Computed values

According to r2SCAN, the Ar–vacancy complex in Ta [No. 229] (remark: not checked against measurements) has a log₁₀ cv for 50% Ar trapping at 100 °C (cv in vacancies per host atom) of -60.6, a log₁₀ cv for 50% Ar trapping at 400 °C (cv in vacancies per host atom) of -34.1 and a log₁₀ cv for 50% Ar trapping at 800 °C (cv in vacancies per host atom) of -21.8.
At the DD-r²SCAN + one-dimensional multiphonon theory with HSE06 coupling level, an oxygen dopant on a carbon site complexed with the carbon vacancy (O_C–V_C) in 4H-SiC (first defect on the hexagonal (h) and second on the cubic (k) C site, net magnetic moment 1 μB when the charge is +3 and 0 μB when it is +2) (remark: one charge is never the lowest (negative U); the pair isn't bound at some charges; the repulsion is overstated; such values missed their lab check badly, and real capture can be far faster) shows a hole-capture cross section of the +2 charge state at room temperature, direct multiphonon process of 5.6e-20 cm².